* gas-phase conversion of MoF6 to Mo(CH3O)F5 via protonolysis by CH3OH with release of HF: CCSD(T)//ωB97X-D3(BJ) (remark: the same calculation in ωB97M-V missed its lab check on activation energies; its basis overbinds saddles with such heavy atoms, so the barrier is probably too low) activation enthalpy at 298 K (from separated reactants, singlet path) 35.7 kJ/mol
* the gas-phase reaction Rh(allyl)(chd) + H2 → RhH(chd) + propene, chd: 1,3-cyclohexadiene: CCSD(T)//PBE0-D3(BJ) (remark: not checked against measurements; a lower saddle may have been missed; oxidative addition wasn't searched) activation enthalpy at 298 K (one step, from separated reactants) 175.9 kJ/mol
* gas-phase protolysis Pt(CH3)2(cod) + HCl → Pt(CH3)(cod)Cl + CH4, cod: 1,5-cyclooctadiene: ωB97M-V//ωB97X-D3(BJ) (remark: this method missed its lab check on activation energies) activation enthalpy at 298 K (from separated reactants, singlet path) 46.3 kJ/mol
* the gas-phase reaction Si(CH3)3(NHSi(CH3)3) + SiH(OSiH3)3 → Si(CH3)3(Si(OSiH3)3) + Si(CH3)3(NH2), second reactant: a molecular model of a hydride; surface modeled: silica: PBE0-D3(BJ)//ωB97X-D3(BJ) (remark: not checked against measurements) activation enthalpy at 298 K (from separated reactants, singlet path) 200.8 kJ/mol
* the gas-phase protolysis TaI5 + HCl → TaClI4 + HI: r²SCAN-D4//ωB97X-D3(BJ) (remark: the same calculation in ωB97M-V missed its lab check on activation energies) activation enthalpy at 298 K (from separated reactants, singlet path) 4.7 kJ/mol
* gas-phase reaction CuCp2 + H2O → CuCp(OH) + CpH: PBE0-D3(BJ) (remark: not checked against measurements; the saddle lies below the separated products; the barrier from the reactants' complex may be much higher) activation enthalpy at 298 K (one step, from separated reactants) 38.0 kJ/mol, activation entropy at 298 K and 1 bar (one step, from separated reactants) -158 J/(mol K)
* the gas-phase reaction HCHO → CO + H2: RPBE//PBE0-D3(BJ) (remark: the same calculation in ωB97M-V missed its lab check on main-group barriers) activation enthalpy at 298 K (one step) 307.4 kJ/mol
* the gas-phase reaction Si(iPr)(OMe)3 → SiH(OMe)3 + propene: PBE0-D3(BJ) (remark: not checked against measurements) activation enthalpy at 298 K (one step) 334.5 kJ/mol, activation entropy at 298 K and 1 bar (one step) -22 J/(mol K)
* the gas-phase reaction WO2(NMe2)2 → WO2H(NMe2) + MeN=CH2: CCSD(T)//PBE0-D3(BJ) (remark: not checked against measurements) activation enthalpy at 298 K (one step) 209.3 kJ/mol
* gas-phase silylation TiCpCl3 + Si2H6 → Ti(SiH3)CpCl2 + SiH3Cl: r²SCAN-D4//ωB97X-D3(BJ) (remark: not checked against measurements) activation enthalpy at 298 K (from separated reactants, singlet path) 193.3 kJ/mol
* the gas-phase reaction ZnMe(NHMe) → ZnHMe + HN=CH2: ωB97M(2)//PBE0-D3(BJ) (remark: not checked against measurements) activation enthalpy at 298 K (one step) 180.4 kJ/mol
* the gas-phase addition WO2Cl2 + Si2H6 → WO(SiH3O)(SiH3)Cl2: CCSD(T)//ωB97X-D3(BJ) (remark: not checked against measurements; its basis overbinds saddles with such heavy atoms, so the barrier is probably too low) activation enthalpy at 298 K (from separated reactants, singlet path) 118.5 kJ/mol
* gas-phase reaction Pb(OEt)4 → Pb(OH)(OEt)3 + C2H4: CCSD(T)//ωB97M-V (remark: not checked against measurements) activation enthalpy at 298 K (one step) 239.8 kJ/mol
* gas-phase reaction Cu(NEt2) → Cu(NHEt) + C2H4: r²SCAN-D4//PBE0-D3(BJ) (remark: not checked against measurements; the program warned about an electronic state) activation enthalpy at 298 K (one step) 200.7 kJ/mol
* gas-phase reaction Hf(OEt)4 + NH3 → Hf(NH2)(OEt)3 + EtOH: ωB97M(2)//PBE0-D3(BJ) (remark: not checked against measurements; the saddle lies below the separated products; the barrier from the reactants' complex may be much higher) activation enthalpy at 298 K (one step, from separated reactants) 37.9 kJ/mol
* gas-phase reaction ZrEt4 + H2O → ZrEt3(OH) + C2H6: CCSD(T)//PBE0-D3(BJ) (remark: not checked against measurements; the reactants first form a complex; the barrier from the reactants' complex may be much higher) activation enthalpy at 298 K (one step, from separated reactants) -23.9 kJ/mol
* gas-phase reaction Ge(NiPr2)4 → Ge(NHiPr)(NiPr2)3 + propene: PBE0-D3(BJ) (remark: not checked against measurements) activation enthalpy at 298 K (one step) 257.0 kJ/mol, activation entropy at 298 K and 1 bar (one step) -12 J/(mol K)
* gas-phase reaction Rh(cod)Cp → Rh(cyclo[CH2CH2CHCHCH2CHCHCH]) + CpH, cod: 1,5-cyclooctadiene: ωB97M-V//PBE0-D3(BJ) (remark: this method missed its lab check on main-group barriers; the saddle lies below the separated products) activation enthalpy at 298 K (one step) 361.9 kJ/mol
* gas-phase reaction Ti(NiPr2)(OMe)3 → TiH(OMe)3 + iPrN=CMe2: ωB97M(2)//PBE0-D3(BJ) (remark: not checked against measurements) activation enthalpy at 298 K (one step) 172.5 kJ/mol
* the gas-phase ligand exchange WCl6 + SiH3N(CH3)2 → W(N(CH3)2)Cl5 + SiH3Cl: ωB97M-V//ωB97X-D3(BJ) (remark: not checked against measurements; part of the path wasn't followed, so the barrier may be higher) activation enthalpy at 298 K (from separated reactants, singlet path) 78.7 kJ/mol
* gas-phase reaction SiH2(NMe2)2 + NH3 → SiH(NH2)(NMe2)2 + H2: ωB97M-V//PBE0-D3(BJ) (remark: not checked against measurements; the barrier from the reactants' complex may be much higher) activation enthalpy at 298 K (one step, from separated reactants) 142.6 kJ/mol, Gibbs energy of activation at 298 K and 1 bar (one step, from separated reactants) 192 kJ/mol, Gibbs energy of activation at 500 K and 1 bar (one step, from separated reactants) 225 kJ/mol, Gibbs energy of activation at 700 K and 1 bar (one step, from separated reactants) 259 kJ/mol
* gas-phase reaction Sr(OEt)2 → Sr(OH)(OEt) + C2H4: ωB97M(2)//PBE0-D3(BJ) (remark: not checked against measurements) activation enthalpy at 298 K (one step) 253.3 kJ/mol
* gas-phase reaction Zn(OMe)2 + HF → ZnF(OMe) + MeOH: ωB97M(2)//PBE0-D3(BJ) (remark: not checked against measurements; the saddle lies below the separated products; the reactants first form a complex; the barrier from the reactants' complex may be much higher) activation enthalpy at 298 K (one step, from separated reactants) -46.5 kJ/mol
* vapor-phase abstraction reaction of TaI5 with hydrogen atoms producing TaI4 and HI: ωB97M-V//ωB97X-D3(BJ) (remark: this method missed its lab check on activation energies; strong spin-orbit coupling is left out) activation enthalpy at 298 K (from separated reactants, doublet path) 2.9 kJ/mol